- B2 ErZn in Pm-3m: DFT (PBEsol) magnetic moment per atom 1.19 μB/atom
- PuOBr in P4/nmm, (100) surface, 6.1 Å film: DFT (r2SCAN) magnetic moment per atom 1.67 μB/atom
- hexagonal CrMoTa2N4 in P-6m2, no. 187, (11-20)-oriented surface, 5.7-Å-thick slab: HSE12s magnetic moment per atom 0.49 μB/atom
- cubic InTi3 in Fm-3m, no. 225, (110)-oriented surface, 9.3-Å-thick slab: v2-sregTM (remark: doubtful: the cells may differ in a second way, such as a distortion that only some of them made, so their differences needn't come from the stated change) magnetic moment per atom 0.14 μB/atom